Simulation summary

- SrCr₂O₄ (Pmmn): r2SCAN bulk modulus 134 GPa
- LaMnSiB₃ (I4/mmm): r2SCAN volume 13.7 Å³ per atom
- Mo₂O₃ (Ia3̄): r2SCAN+U formation energy -1.84 eV per atom
- HgCd₃S₄ (P4̄3m): G0W0@r2SCAN (with r2SCAN's spin-orbit coupling added) theoretical least direct gap by G0W0 with spin-orbit coupling 1.77 eV, theoretical excess of the least direct gap over the band gap by G0W0 with spin-orbit coupling 0.00 eV